Calculated properties

At the PBEsol level, YMn2Zn (No. 160) (remark: without LO-TO splitting) shows a highest Γ-point phonon frequency of 316 1/cm.
At the HSE06 level, Hf2InC (R-3m) shows an electronic density of states near the Fermi level (within about 0.2 eV) of 0.205 states/eV per atom and an average vF of 7.718 10⁵ m/s.